Calculated properties

| crystal | theory | electronic permittivity |
|---|---|---|
| scheelite-type potassium periodate | GGA-PBEsol | 2.84 |